At the PET-OMat-S (machine-learned potential) level, La₂CoSiGe in Cm shows a formation energy of -0.66 eV per atom.
According to PBEsol, HgMgSe₂ in I4̄2d has a formation energy of -0.69 eV per atom.